Computed values

Cs adatom on free-standing O-doped 1H-WS2 monolayer (one upper-face S replaced by O), adatom arriving from the upper side, at its relaxed position, 81-atom periodic layer by r2SCAN+rVV10 (remark: the spin state depends on the k-mesh) -> highest filled level relative to the vacuum (on the atom's side) -3.15 eV, lowest empty level relative to the vacuum (on the atom's side) -3.09 eV